Computed values

clean silver (111) surface, ordered monolayer of the phosphonic acid C12H24F3O3P (R-PO(OH)2 → RPO3H* + ½ H2, R = 12,12,12-trifluorododecyl), surface density 4.63 molecules per nm², 1 in each cell / optB88-vdW on rev-vdW-DF2 geometries (remark: this kind of calculation missed its lab check; such changes were mostly too negative; noisy by about 0.05 eV) / change in work function after coating (Δφ): 0.78 eV
clean (1̄11) surface of monoclinic ZrO₂, ordered monolayer of the phosphonic acid C11H23O3P (R-PO(OH)2 → RPO3H* + H*, R = undec-10-enyl, H* on a surface anion), surface density 2.25 molecules per nm², 1 in each cell / r²SCAN+rVV10 on rev-vdW-DF2 geometries (remark: this kind of calculation missed its lab check; such changes were mostly too negative; protons moved, so the layer isn't quite the equation's product) / work function shift relative to the uncoated surface, from the vacuum potential step in the absence of band bending: -0.83 eV
bare rutile SnO2(110), ordered monolayer of the carboxylic acid C9H18O2 (R-COOH → RCOO* + H*, R = octyl, H* on a surface anion), 3.11 molecules per nm², 2 per cell / r²SCAN+rVV10 on rev-vdW-DF2 geometries (remark: this kind of calculation missed its lab check; sensitive to the slab's thickness; such changes were mostly too negative) / work function shift relative to the uncoated surface, from the vacuum potential step in the absence of band bending: -1.82 eV
anatase-type TiO₂ with a clean exposed (101) plane, ordered monolayer of the phosphonic acid C11H26NO3P (R-PO(OH)2 → RPO3H* + H*, R = 11-aminoundecyl, H* on a surface anion), surface density 2.58 molecules per nm², 1 in each cell / optB88-vdW on rev-vdW-DF2 geometries (remark: this kind of calculation missed its lab check; such changes were mostly too negative) / work function shift relative to the uncoated surface, from the vacuum potential step in the absence of band bending: -1.66 eV
bare NiAl(110) surface, ordered monolayer of the phosphonic acid C6H2F5O3P (R-PO(OH)2 → RPO3H* + ½ H2, R = pentafluorophenyl), surface density 3.46 molecules per nm², 2 in each cell / optB88-vdW on rev-vdW-DF2 geometries (remark: this kind of calculation missed its lab check; such changes were mostly too negative; noisy by about 0.05 eV) / change in work function after coating (Δφ): -0.35 eV
bare tetragonal SrTiO3(001), SrO-ended, ordered monolayer of the phosphonic acid C4H11O3P (R-PO(OH)2 → RPO3H* + H*, R = butyl, H* on a surface anion), surface density 2.2 molecules per nm², 2 in each cell / optB88-vdW on rev-vdW-DF2 geometries (remark: this kind of calculation missed its lab check; such changes were mostly too negative; protons moved, so the layer isn't quite the equation's product; includes a rearrangement of the surface) / work function shift relative to the uncoated surface, from the vacuum potential step in the absence of band bending: 1.90 eV
clean tungsten (110) surface, ordered monolayer of the carboxylic acid C12H24O2 (R-COOH → RCOO* + ½ H2, R = undecyl), surface density 4.72 molecules per nm², 1 in each cell / rev-vdW-DF2 (remark: this kind of calculation missed its lab check; such changes were mostly too negative; a carboxylate has bent over, and binds through its carbon too) / change in work function after coating (Δφ): -1.09 eV
clean (0001) facet of α-phase Al₂O₃, ordered monolayer of the carboxylic acid C5H10O2 (R-COOH → RCOO* + H*, R = butyl, H* on a surface anion), surface density 3.41 molecules per nm², 2 in each cell / r²SCAN+rVV10 on rev-vdW-DF2 geometries (remark: this kind of calculation missed its lab check; such changes were mostly too negative) / work function shift relative to the uncoated surface, from the vacuum potential step in the absence of band bending: -0.67 eV
uncoated rutile-phase GeO₂(110), ordered monolayer of the thiol C18H38S (R-SH → RS* + H*, R = octadecyl, H* on a surface anion), surface density 2.8 molecules per nm², 1 in each cell / optB88-vdW on rev-vdW-DF2 geometries (remark: this kind of calculation missed its lab check; sensitive to the slab's thickness; such changes were mostly too negative) / work function shift relative to the uncoated surface, from the vacuum potential step in the absence of band bending: -1.75 eV
clean nickel (111) surface, ordered monolayer of the carboxylic acid C7H5F9O2 (R-COOH → RCOO* + ½ H2, R = 1H,1H,2H,2H-perfluorohexyl), surface density 2.4 molecules per nm², 1 in each cell / optB88-vdW on rev-vdW-DF2 geometries (remark: this kind of calculation missed its lab check; such changes were mostly too negative; noisy by about 0.05 eV) / change in work function after coating (Δφ): 0.33 eV
clean gold (111) surface, ordered monolayer of the carboxylic acid C12H22O2 (R-COOH → RCOO* + ½ H2, R = undec-10-enyl), surface density 3.92 molecules per nm², 2 in each cell / r²SCAN+rVV10 on rev-vdW-DF2 geometries (remark: this kind of calculation missed its lab check; such changes were mostly too negative; without the herringbone reconstruction) / change in work function after coating (Δφ): -0.46 eV
bare β-Ga2O3(010), ordered monolayer of C6H6O (R-OH → RO* + H*, R = phenyl, H* on a surface anion), 1.46 molecules per nm², 1 per cell / rev-vdW-DF2 (remark: this kind of calculation missed its lab check; such changes were mostly too negative; includes a rearrangement of the surface) / work function shift relative to the uncoated surface, from the vacuum potential step in the absence of band bending: -0.18 eV